optB88-vdW//rev-vdW-DF2 gives an adsorbed H atom on the Si-terminated NbSi2(10-12) surface precovered with 11.7 O atoms/nm² (1.53 nm² cell) (remark: the same calculation in rev-vdW-DF2 missed its lab check on clean surfaces; the surface itself rearranges; the layer has a lower arrangement that the search missed; may include a further rebuilding of the surface) a formation energy (against H2(g)) of -0.19 eV and a change in adsorption energy from the clean surface (positive if weaker) of 0.23 eV.

HSE06 (relaxed in HSE06) gives oxygen vacancy in 1:1:1 amorphous In-Ga-Sn oxide (In:Ga:Sn cation ratio) (mean over sites, Fermi level at the conduction band minimum, against ½O2) (remark: a learned potential made the glass; not checked against measurements) a formation energy (charge +2) of 2.42 eV.

rev-vdW-DF2 gives TiO(CH3CH(CH3)O) adsorbed on N/Ti-terminated TiN(100) (remark: this method missed its lab check) a formation energy (against Ti(s), CH4(g), H2O(g) and H2(g)) of -1.28 eV.

HSE06 predicts that fluorine interstitial close to the amorphous Al2O3/amorphous InGaZn4O7 interface (3.7 Å into the amorphous Al2O3 from interface 1, bonded to 1 Al at charge +1, bonded to 2 Al at charge -1, Fermi level at the VBM of amorphous InGaZn4O7, against F2 molecules) (remark: one site in one model; includes a wider rearrangement of the stack; the defect moves or rebonds away from this site; its depth differs with its charge; not checked against measurements) has a formation energy (charge +1) of -2.06 eV.

rev-vdW-DF2 gives CH2OH(ads) on Cl-precovered Mo(110) with an Cl areal density of 5.3 × 10^14 cm⁻² (1.12 nm² cell) (remark: this method missed its lab check on clean surfaces; the layer rearranges into a higher form than its reference, and a lower one may exist) a formation energy (against CH4(g), H2O(g) and H2(g)) of 1.10 eV and a change in adsorption energy from the clean surface (positive if weaker) of 0.62 eV.

DD-PBE0 gives oxygen interstitial defect in amorphous In-Ga-Zn oxide of metal composition In:Ga:Zn = 2:3:1 (at a site where it rests at charge 0 as a peroxide ion, with O bonded to Ga at 1.90 Å, In at 2.16 Å, and O bonded to Ga at 1.94 Å, Zn at 2.18 Å, Fermi level at the conduction band minimum, against ½O2) (remark: a learned potential made the glass; not checked against measurements, and a related check on crystals missed; a single hole may be bound too weakly; one site in one model; includes a lasting rearrangement of the glass) a formation energy (charge -1) of -0.36 eV.

RPBE//rev-vdW-DF2 predicts that CH3CCHC(CH3)O adsorbed on Al-terminated Ni2Al3(10-11) (remark: the same calculation in rev-vdW-DF2 missed its lab check) has a formation energy (against CH4(g), H2O(g) and H2(g)) of 4.83 eV.

optB88-vdW//rev-vdW-DF2 predicts that CH3C(CH2)NC(CH2)NCH(CH2)CH2* on NiSi(010) (Ni/Si termination, cell with b < a < c) (remark: the same calculation in rev-vdW-DF2 missed its lab check) has a formation energy (against CH4(g), NH3(g) and H2(g)) of 5.85 eV.

HISS gives interstitial H near the interface of orthorhombic HfO2(100) on amorphous Al2O3 (6.3 Å into the orthorhombic HfO2 from interface 2, bonded to 1 O at charge +1, bonded to 2 Hf at charge -1, Fermi level at the VBM of orthorhombic HfO2, against H2 molecules) (remark: one site in one model; not checked against measurements) a formation energy (charge -1) of 5.93 eV.

RPBE//rev-vdW-DF2 predicts that an adsorbed H atom on the Al-terminated Al3Ta(110) surface precovered with 4.3 C2H5/nm² (1.4 nm² cell) (remark: the same calculation in rev-vdW-DF2 missed its lab check on clean surfaces) has a formation energy (against H2(g)) of -0.22 eV and a change in adsorption energy from the clean surface (positive if weaker) of -0.36 eV.

HSE06 gives titanium on the silicon site near the SiO2/Si3N4 interface (1.1 Å into the amorphous SiO2 from interface 2, at a site bonded to 1 N + 3 O, Fermi level at the VBM of amorphous Si3N4, against hcp Ti and Si) (remark: one site in one model; a hybrid's energy for a metal is a doubtful reference; not checked against measurements) a formation energy (charge 0) of -0.66 eV and a formation energy (charge -1) of 2.13 eV.

r²SCAN+rVV10//rev-vdW-DF2 gives adsorbed cyclo-CH2CH2CHCHCH2CHCHCH on the (111) surface of platinum (remark: the same calculation in rev-vdW-DF2 missed its lab check) a formation energy (against CH4(g) and H2(g)) of 6.60 eV.

rev-vdW-DF2 gives CHOH adsorbed on Ru(0001) precovered with 5.9 CH3 per nm² (1.02 nm² cell) (remark: this method missed its lab check on clean surfaces; an adsorbed state may be short-lived) a formation energy (against CH4(g), H2O(g) and H2(g)) of 1.49 eV and a change in adsorption energy from the clean surface (positive if weaker) of 0.34 eV.

HISS gives interstitial O near the interface of SiO2 on 4H-SiC(11-20) (0.0 Å into the amorphous SiO2 from interface 1, bonded to 3 Si at charge +2, bonded to 2 Si at charge -2, Fermi level at the VBM of 4H-SiC, against O2 molecules) (remark: one site in one model; not checked against measurements) a formation energy (charge 0) of -1.18 eV.

r²SCAN+rVV10//rev-vdW-DF2 gives Ru(CH3C(O)CHC(CH2)O) adsorbed on Al/Ru-terminated RuAl(110) (remark: the same calculation in rev-vdW-DF2 missed its lab check; the slab's lower magnetic state isn't used) a formation energy (against Ru(s), CH4(g), H2O(g) and H2(g)) of 5.58 eV.

HSE06 predicts that interstitial H near the interface of amorphous ZrO2 on amorphous Al2O3 (4.2 Å into the amorphous ZrO2 from interface 2, bonded to 1 O at charge +1, bonded to 2 Zr at charge -2, Fermi level at the VBM of amorphous ZrO2, against H2 molecules) (remark: one site in one model; not checked against measurements) has a formation energy (charge +1) of -3.01 eV, a formation energy (charge -1) of 4.15 eV and a formation energy (charge -2) of 8.98 eV.